According to HSE06 ΔSCF on r2SCAN+rVV10 geometries, a C atom (in C5H5; bonded to H and 2 C; one of 4 alike) of reacted MgCp2 (split into C5H5Mg (on O and Zn) and C5H5 (on In)) on clean a-InGaZnO4 slab (surface concentration Γ = 0.86 nm⁻²) (remark: its lab check passed, but had no case like this; one small patch, and a learned potential made the glass; other products may be lower) has a C 1s core ionization energy (relative to the vacuum level of the surface with no adsorbate, calibrated using one experimental peak) of 289.43 eV.